Computed values

Within HSE06, Cr_i in tetragonal PTO (P4mm, tetragonal) is found to have a nearest-neighbor Cr-O distance (charge state +6) of 1.73 Å, a nearest-neighbor Cr-O distance (charge state +3) of 1.89 Å, a nearest-neighbor Cr-O distance (charge state +2) of 1.93 Å, a nearest-neighbor Cr-O distance (charge state +1) of 1.95 Å and a nearest-neighbor Cr-O distance (charge state 0) of 1.95 Å.
Within HSE06, Cr on Al's site in MgAl2O4 spinel (Fd-3m) is found to have a nearest-neighbor Cr-O distance (charge state +1) of 1.90 Å, a Cr displacement from the ideal lattice site, charge state +1 of 0.00 Å, a nearest-neighbor Cr-O distance (charge state 0) of 1.97 Å, a Cr displacement from the ideal lattice site, charge state 0 of 0.00 Å, a nearest-neighbor Cr-O distance (charge state -1) of 2.04 Å and a Cr displacement from the ideal lattice site, charge state -1 of 0.00 Å.
Cr_i in magnesium oxide was studied in DD-RSH-CAM, where its nearest-neighbor Cr-O distance (charge state +2) equals 1.96 Å, its nearest-neighbor Cr-O distance (charge state +1) equals 1.91 Å and its nearest-neighbor Cr-O distance (charge state 0) equals 1.88 Å.
Within HSE06, Cr_i in PZT 50/50 (R3m, rhombohedral) (remark: this charge state isn't settled) is found to have a nearest-neighbor Cr-O distance (charge state +4) of 1.83 Å, a nearest-neighbor Cr-O distance (charge state +3) of 1.92 Å and a nearest-neighbor Cr-O distance (charge state +2) of 1.97 Å.
Cr on Zr's site in HfZrO4 (P21) (an ordered alloy) was studied in r2SCAN (remark: this charge state isn't settled), where its nearest-neighbor Cr-O distance (charge state +2) equals 1.65 Å, its Cr displacement from the ideal lattice site, charge state +2 equals 0.24 Å, its nearest-neighbor Cr-O distance (charge state +1) equals 1.65 Å, its Cr displacement from the ideal lattice site, charge state +1 equals 0.31 Å, its nearest-neighbor Cr-O distance (charge state -4) equals 1.96 Å and its Cr displacement from the ideal lattice site, charge state -4 equals 0.87 Å.
Within HSE06, interstitial Cr in anatase TiO2 (I41/amd) (remark: this charge state isn't settled) is found to have a nearest-neighbor Cr-O distance (charge state +6) of 1.62 Å, a nearest-neighbor Cr-O distance (charge state +5) of 1.62 Å, a nearest-neighbor Cr-O distance (charge state +4) of 1.73 Å, a nearest-neighbor Cr-O distance (charge state +3) of 1.91 Å and a nearest-neighbor Cr-O distance (charge state +2) of 1.94 Å.
Within DD-RSH-CAM, Cr_i in ferroelectric lithium niobate (R3c, rhombohedral) (remark: the guest may have taken a host atom's site; this charge state isn't settled) is found to have a nearest-neighbor Cr-O distance (charge state +5) of 1.77 Å, a nearest-neighbor Cr-O distance (charge state +4) of 1.81 Å and a nearest-neighbor Cr-O distance (charge state +3) of 1.98 Å.
Within HSE06, Cr_i in indium gallium zinc oxide (R3m, rhombohedral) (remark: this charge state isn't settled) is found to have a nearest-neighbor Cr-O distance (charge state +3) of 1.98 Å and a nearest-neighbor Cr-O distance (charge state +2) of 2.01 Å.